{"compound": "clean tetragonal SrTiO3(001) with SrO as the outermost layer", "system": "etch step CH2F2(g) → CH2F (on 1 O and 1 Sr) + F (on 2 Sr) (CH2F2 breaking its C-F bond), 1.21 nm² surface cell", "method": "r2SCAN+rVV10", "remark": "not checked against measurements", "adsorption energy before reaction (negative if bound) [eV]": -0.56, "reaction energy (from the separated reactants to the product) [eV]": -2.37}
{"compound": "bare In0.5Ga0.5As(110)", "system": "reaction PH3(g) → PH2* + H* (dissociative adsorption; PH2 goes to the Ga atom and H to the As atom) at two bonded surface atoms (bare Ga and bare As), 1.46 nm² surface cell", "method": "RPBE//r2SCAN+rVV10", "remark": "not checked against measurements; one random arrangement of the alloy", "adsorption energy before reaction (negative if bound) [eV]": -0.14, "reaction energy (from the separated reactants to the product) [eV]": 0.08}
{"compound": "H-terminated Ge(111) (one H per surface Ge atom)", "system": "etch step (*Ge)3Ge(OH) + HF(g) → (*Ge)2GeF(OH) + *GeH (HF breaking the Ge-Ge back bond), 1.25 nm² surface cell", "method": "RPBE//r2SCAN+rVV10", "remark": "not checked against measurements; a structure isn't fully relaxed", "adsorption energy before reaction (negative if bound) [eV]": -0.27, "reaction energy (from the separated reactants to the product) [eV]": 0.75}
{"compound": "aminated monoclinic HfO2(001), with 3.8 bridging NH2 and 3.8 bridging OH per nm²", "system": "reaction N-H* + SiMe3(NMe2) → N-SiMe3* + HNMe2 (first ligand exchange), 1.06 nm² surface cell", "method": "ωB97M-V//r2SCAN+rVV10", "remark": "not checked against measurements", "adsorption energy before reaction (negative if bound) [eV]": -0.78, "reaction energy (from the separated reactants to the separated products) [eV]": -0.34, "reaction energy (from the separated reactants to the adsorbed products, before desorption) [eV]": -0.77, "desorption energy of the gaseous product [eV]": 0.43}
{"compound": "bare GaN(10-10)", "system": "reaction NH3(g) → NH2* + H* (dissociative adsorption; NH2 goes to the Ga atom and H to the N atom) at two top atoms that surface each other across a trough (bare Ga and bare N), 1.32 nm² surface cell", "method": "RPBE//r2SCAN+rVV10", "remark": "not checked against measurements", "adsorption energy before reaction (negative if bound) [eV]": -1.04, "reaction energy (from the separated reactants to the product) [eV]": -1.09}
{"compound": "biaxially strained (−1.5%) clean Si(001)-(2×1)", "system": "reaction Si2H6(g) → SiH3* + SiH3* (dissociative adsorption; the two halves go to facing atoms of two dimer rows) at whichever two nearby dimer atoms give the lowest path (bare Si and bare Si), 2.29 nm² surface cell", "method": "rev-vdW-DF2//r2SCAN+rVV10", "remark": "not checked against measurements", "adsorption energy before reaction (negative if bound) [eV]": -0.60, "reaction energy (from the separated reactants to the product, at the best site found) [eV]": -2.34}
{"compound": "α-cristobalite SiO2(101) with NH2 at an areal density of 4.9 × 10¹⁴ cm⁻²", "system": "reaction N-H* + InMe3 → N-InMe2* + CH4 (first ligand exchange), 1.63 nm² supercell", "method": "r2SCAN+rVV10", "remark": "not checked against measurements; the surface is metastable, as it has a lower form", "adsorption energy before reaction (negative if bound) [eV]": -1.15, "reaction energy (from the separated reactants to the separated products) [eV]": -1.25, "reaction energy (from the separated reactants to the separated products, at the best site found) [eV]": -1.42, "reaction energy (from the separated reactants to the adsorbed products, before desorption) [eV]": -1.47, "desorption energy of the gaseous product [eV]": 0.22}
{"compound": "clean Si(001)-2×1", "system": "reaction GeH4(g) → GeH3* + H* (dissociative adsorption; GeH3 goes to the Ge atom and H to the Si atom) at the two atoms of one dimer (bare Si and bare Ge), 2.36 nm² cell", "method": "HSE06-D3(BJ)//r2SCAN+rVV10", "remark": "not checked against measurements", "adsorption energy before reaction (negative if bound) [eV]": -0.65, "reaction energy (from the separated reactants to the product) [eV]": -2.15}
{"compound": "amorphous Al2O3 with 7.2 OH groups per square nanometer", "system": "reaction O-H* + HfCl4 → O-HfCl3* + HCl (first ligand exchange), 1.11 nm² surface cell", "method": "ωB97M-V//r2SCAN+rVV10", "remark": "not checked against measurements; one patch of a glass that a learned potential made; other bonds change too", "adsorption energy before reaction (negative if bound) [eV]": -2.79, "reaction energy (from the separated reactants to the separated products) [eV]": -1.66, "reaction energy (from the separated reactants to the adsorbed products, before desorption) [eV]": -1.92, "desorption energy of the gaseous product [eV]": 0.26}
{"compound": "otherwise hydrogen-covered (0001) face of 4H-SiC with bilayer steps", "system": "reaction SiH2Cl2(g) → SiH2Cl* + Cl* (dissociative adsorption) at two neighbouring atoms of a step's edge (bare C and bare C), 2.62 nm² surface cell", "method": "rev-vdW-DF2//r2SCAN+rVV10", "remark": "not checked against measurements", "adsorption energy before reaction (negative if bound) [eV]": -0.34, "reaction energy (from the separated reactants to the product) [eV]": -1.80}
{"compound": "β-Si3N4 (0001) surface with NH2 and NH densities of 6.0 and 6.0 nm⁻², respectively", "system": "reaction N-H* + HfCp(NMe2)3 → N-Hf(NMe2)3* + CpH (first ligand exchange), 1.50 nm² surface cell", "method": "r2SCAN+rVV10", "remark": "not checked against measurements", "adsorption energy before reaction (negative if bound) [eV]": -0.80, "reaction energy (from the separated reactants to the separated products) [eV]": 0.42, "reaction energy (from the separated reactants to the separated products, at the best site found) [eV]": 0.24, "reaction energy (from the separated reactants to the adsorbed products, before desorption) [eV]": 0.01, "desorption energy of the gaseous product [eV]": 0.41}
{"compound": "clean AlN(000-1)-(2×2) surface with Al adatoms", "system": "reaction H2O(g) → OH* + H* (dissociative adsorption; OH goes to the Al adatom and H to the N rest atom) at an adatom and the nearest rest atom (bare Al and bare N), 1.00 nm² surface cell", "method": "r2SCAN+rVV10", "remark": "not checked against measurements", "adsorption energy before reaction (negative if bound) [eV]": -1.51, "reaction energy (from the separated reactants to the product) [eV]": -3.79}
{"compound": "amorphous HfF4", "system": "ligand transfer F* + BCl3 → Cl* + BFCl2, which hands Cl to a top Hf atom (originally bonded to 6 F), 1.39 nm² cell", "method": "RPBE//r2SCAN+rVV10", "remark": "not checked against measurements; one site of one small amorphous model", "adsorption energy before reaction (negative if bound) [eV]": 0.47, "reaction energy (from the separated reactants to the separated products) [eV]": -0.21, "reaction energy (from the separated reactants to the adsorbed products, before desorption) [eV]": 0.41, "desorption energy of the gaseous product [eV]": -0.61}
{"compound": "clean Si(001)-2x1", "system": "reaction SiH3CH3(g) → SiH2CH3* + H* (dissociative adsorption; SiH2CH3 goes to the Si atom and H to the Ga atom) at the two atoms of one dimer (bare Si and bare Ga), 2.36 nm² surface cell", "method": "r2SCAN+rVV10", "remark": "not checked against measurements", "adsorption energy before reaction (negative if bound) [eV]": -0.54, "reaction energy (from the separated reactants to the product) [eV]": -1.36}
{"compound": "hydroxylated hexagonal La2O3(0001) (10.0 OH nm⁻²)", "system": "reaction O-H* + AlMe2(OiPr) → O-AlMe(OiPr)* + CH4 (first ligand exchange), 1.20 nm² surface cell", "method": "HSE06-D3(BJ)//r2SCAN+rVV10", "remark": "not checked against measurements", "adsorption energy before reaction (negative if bound) [eV]": -3.14, "reaction energy (from the separated reactants to the separated products) [eV]": -3.72, "reaction energy (from the separated reactants to the separated products, at the best site found) [eV]": -3.95, "reaction energy (from the separated reactants to the adsorbed products, before desorption) [eV]": -3.99, "desorption energy of the gaseous product [eV]": 0.27}
{"compound": "MgCl2(10-14) facet", "system": "ligand transfer Cl* + Al(CH3)3 → CH3* + AlCl(CH3)2, which hands CH3 to a top Mg atom (originally bonded to 5 Cl), 1.56 nm² surface cell", "method": "ωB97M-V//r2SCAN+rVV10", "remark": "not checked against measurements", "adsorption energy before reaction (negative if bound) [eV]": -1.16, "reaction energy (from the separated reactants to the separated products) [eV]": 0.89}